Calculations on ordered IrRhZnAl0.75In0.25 [P-42m, No. 111] with r2SCAN+SOC (remark: doubtful: it includes the strain energy of another functional's geometry) yield an energy relative to the composition-weighted average of IrRhZnAl and IrRhZnIn in their P-43m forms of 17.87 meV/atom.